Computed values

compound; symmetry; functional; theoretical band gap [eV]
YMnScAlO6; P31m, #157; HSE06; 2.73
CsTlI2Br2; Pnna, #52; HSE06; 2.71